First-principles data

With r2SCAN, we obtain for an O atom (bonded to 2 In, 1 Ga and 1 Zn; 3.03 Å from the defect) at interstitial H (charge -1; as H on metal; nearest metals In at 1.8 Å, In at 2.1 Å, Zn at 3.0 Å, In at 3.1 Å and In at 3.4 Å) in amorphous In-Ga-Zn-O (In:Ga:Zn = 4:1:1) (remark: not checked against measurements; a learned potential made the glass; usually not the lowest form at this charge; without the cell's charged background, about 0.2 eV higher per unit of positive charge; with the core hole its sign may differ) a ΔEB(O 1s, initial state) with respect to the pristine-film O average of 0.01 eV and an initial-state oxygen 1s core-electron binding energy minus that of the same atom without the defect of -0.33 eV. With r2SCAN, we obtain for an O atom (bonded to 5 In; 2.35 Å from the defect) at an O vacancy holding one H (charge +1; as H on metal; the missing O was bonded to 3 In; nearest metals In at 2.1 Å, In at 2.2 Å, In at 2.3 Å, In at 3.1 Å and In at 3.2 Å) in In2O3 (amorphous) (remark: not checked against measurements; a learned potential made the glass; without the cell's charged background, about 0.2 eV higher per unit of positive charge; with the core hole its sign may differ) a ΔEB(O 1s, initial state) with respect to the pristine-film O average of 0.25 eV and an initial-state oxygen 1s core-electron binding energy minus that of the same atom without the defect of 0.33 eV. Calculations on an O atom (bonded to 3 Ga; 3.52 Å from the defect) at interstitial H (charge -1; as a hydroxyl; nearest metals Ga at 2.4 Å, Ga at 2.4 Å, Ga at 2.6 Å, Ga at 2.6 Å and Ga at 2.6 Å) in Ga2O3 (amorphous) with r2SCAN (remark: not checked against measurements; a learned potential made the glass; metals trap two of the electrons; includes a lasting rearrangement of the glass; without the cell's charged background, about 0.2 eV higher per unit of positive charge; with the core hole its sign may differ) yield a ΔEB(O 1s, initial state) with respect to the pristine-film O average of 0.26 eV and an initial-state oxygen 1s core-electron binding energy minus that of the same atom without the defect of -0.20 eV. With r2SCAN, we obtain for an O atom (bonded to 2 In and 1 Ga; 3.53 Å from the defect) at interstitial H (charge -1; as a hydroxyl; nearest metals In at 2.5 Å, In at 2.5 Å, In at 2.6 Å, In at 2.8 Å and Ga at 3.0 Å) in amorphous In-Ga mixed oxide with a molar In-to-Ga ratio of 1:1 (remark: not checked against measurements; a learned potential made the glass; metals trap two of the electrons, and in HSE06 such forms are almost never as stable as charge +1; includes a lasting rearrangement of the glass; without the cell's charged background, about 0.2 eV higher per unit of positive charge; with the core hole its sign may differ) a ΔEB(O 1s, initial state) with respect to the pristine-film O average of 0.22 eV and an initial-state oxygen 1s core-electron binding energy minus that of the same atom without the defect of 0.01 eV. With r2SCAN, we obtain for an O atom (bonded to 1 In and 2 Ga; 3.87 Å from the defect) at an O vacancy with one H 3.6 Å away (charge -1; as H on metal; the missing O was bonded to 3 In and 1 Ga; the metals nearest to the vacant site are Ga at 1.3 Å, In at 1.7 Å, In at 2.6 Å, In at 2.6 Å and In at 3.7 Å) in amorphous In-Ga mixed oxide with a molar In-to-Ga ratio of 3:1 (remark: not checked against measurements; a learned potential made the glass; metals trap two of the electrons, and in HSE06 such forms are almost never as stable as charge +1; without the cell's charged background, about 0.2 eV higher per unit of positive charge; with the core hole its sign may differ) a ΔEB(O 1s, initial state) with respect to the pristine-film O average of -0.18 eV and an initial-state oxygen 1s core-electron binding energy minus that of the same atom without the defect of 0.02 eV. Calculations on an O atom (bonded to 4 In; 2.70 Å from the defect) at interstitial H (charge -1; as H on metal; nearest metals Zn at 1.8 Å, In at 2.0 Å, Zn at 2.8 Å, Zn at 3.0 Å and In at 3.0 Å) in amorphous In-Zn mixed oxide with a molar In-to-Zn ratio of 1:2 with r2SCAN (remark: not checked against measurements; a learned potential made the glass; usually not the lowest form at this charge; without the cell's charged background, about 0.2 eV higher per unit of positive charge; with the core hole its sign may differ) yield a ΔEB(O 1s, initial state) with respect to the pristine-film O average of -0.43 eV and an initial-state oxygen 1s core-electron binding energy minus that of the same atom without the defect of -0.34 eV. With r2SCAN, we obtain for an O atom (bonded to 4 In; 3.90 Å from the defect) at an O vacancy (charge +2; the missing O was bonded to 3 In; nearest metals In at 2.1 Å, In at 2.1 Å, In at 2.7 Å, Zn at 3.0 Å and In at 3.8 Å) in amorphous In-Zn mixed oxide with a molar In-to-Zn ratio of 5:1 (remark: not checked against measurements; a learned potential made the glass; without the cell's charged background, about 0.2 eV higher per unit of positive charge; with the core hole its sign may differ) a ΔEB(O 1s, initial state) with respect to the pristine-film O average of -0.07 eV and an initial-state oxygen 1s core-electron binding energy minus that of the same atom without the defect of -0.06 eV. With r2SCAN, we obtain for an O atom (bonded to 4 Zn; 3.86 Å from the defect) at an O vacancy holding one H (charge +1; as H on metal; the missing O was bonded to 1 In, 1 Ga and 2 Zn; nearest metals Zn at 1.8 Å, Zn at 1.9 Å, In at 2.2 Å, Ga at 2.3 Å and Zn at 3.4 Å) in amorphous In-Ga-Zn-O (In:Ga:Zn = 2:1:3) (remark: not checked against measurements; a learned potential made the glass; without the cell's charged background, about 0.2 eV higher per unit of positive charge; with the core hole its sign may differ) a ΔEB(O 1s, initial state) with respect to the pristine-film O average of -0.28 eV and an initial-state oxygen 1s core-electron binding energy minus that of the same atom without the defect of -0.01 eV. With r2SCAN, we obtain for an O atom (bonded to 1 Ga and 3 Zn; 3.02 Å from the defect) at an O vacancy holding one H (charge +1; as H on metal; the missing O was bonded to 1 Ga and 2 Zn; nearest metals Ga at 1.8 Å, Zn at 1.9 Å, Zn at 2.6 Å, Zn at 3.4 Å and Ga at 3.4 Å) in amorphous Ga-Zn oxide (Ga:Zn = 1:2) (remark: not checked against measurements; a learned potential made the glass; without the cell's charged background, about 0.2 eV higher per unit of positive charge; with the core hole its sign may differ) a ΔEB(O 1s, initial state) with respect to the pristine-film O average of 0.41 eV and an initial-state oxygen 1s core-electron binding energy minus that of the same atom without the defect of 0.24 eV. With r2SCAN, we obtain for an O atom (bonded to 1 In, 2 Ga and 1 Zn; 2.86 Å from the defect) at interstitial H (charge -1; as a hydroxyl; nearest metals Ga at 2.3 Å, In at 2.8 Å, In at 2.8 Å, In at 2.9 Å and Ga at 2.9 Å) in amorphous In-Ga-Zn-O (In:Ga:Zn = 2:3:1) (remark: not checked against measurements; a learned potential made the glass; metals trap two of the electrons, and in HSE06 such forms are almost never as stable as charge +1; includes a lasting rearrangement of the glass; without the cell's charged background, about 0.2 eV higher per unit of positive charge; with the core hole its sign may differ) a ΔEB(O 1s, initial state) with respect to the pristine-film O average of 0.82 eV and an initial-state oxygen 1s core-electron binding energy minus that of the same atom without the defect of -0.22 eV. With r2SCAN, we obtain for an O atom (bonded to 2 In and 1 Zn; 3.34 Å from the defect) at an O vacancy (charge +2; the missing O was bonded to 3 In; nearest metals In at 2.3 Å, In at 2.4 Å, In at 2.5 Å, Zn at 3.2 Å and In at 3.4 Å) in amorphous In-Ga-Zn-O (In:Ga:Zn = 2:1:2) (remark: not checked against measurements; a learned potential made the glass; includes a lasting rearrangement of the glass; without the cell's charged background, about 0.2 eV higher per unit of positive charge; with the core hole its sign may differ) a ΔEB(O 1s, initial state) with respect to the pristine-film O average of -0.15 eV and an initial-state oxygen 1s core-electron binding energy minus that of the same atom without the defect of 0.32 eV. With r2SCAN, we obtain for an O atom (bonded to 3 In and 1 Ga; 2.73 Å from the defect) (the lower in shift of 2 such) at an O vacancy (charge +2; the missing O was bonded to 4 In; nearest metals In at 2.2 Å, In at 2.6 Å, In at 2.7 Å, In at 3.1 Å and In at 3.6 Å) in amorphous In-Ga-Zn-O (In:Ga:Zn = 3:1:1) (remark: not checked against measurements; a learned potential made the glass; without the cell's charged background, about 0.2 eV higher per unit of positive charge; with the core hole its sign may differ) a ΔEB(O 1s, initial state) with respect to the pristine-film O average of 0.74 eV and an initial-state oxygen 1s core-electron binding energy minus that of the same atom without the defect of 0.30 eV.